Calculated properties

a free-standing (110) film of 2 cation layers cut from tetragonal (P42/nmc) HfO2, indexed on a 3.6 × 3.6 × 5.2 Å cell, in-plane lattice relaxed, with areas as cut, bare, held to its symmetry / PBEsol on r2SCAN+rVV10 geometries (remark: not checked against measurements) / energy of the crystal that it was cut from relative to the bulk monoclinic (P21/c) phase 134.8 meV per cation
unsupported 2-cation-layer ZrO2 (211) slab cleaved from the antipolar Pbca phase, 10.1 x 5.3 x 5.1 Å reference cell for hkl, uncovered surfaces / PBEsol on r2SCAN+rVV10 geometries (remark: not checked against measurements) / energy of the crystal that it was cut from relative to the bulk monoclinic (P21/c) phase 41.0 meV per cation
Pca2_1 Hf0.5Zr0.5O2 (101) slab in vacuum (8 cation layers), P ∥ c, alternating Hf/Zr planes, 4 H2O(ads)/37 Å² on each face / r2SCAN on r2SCAN+rVV10 geometries (remark: not checked against measurements) / energy of the crystal that it was cut from relative to the bulk monoclinic (P21/c) phase 54.6 meV per cation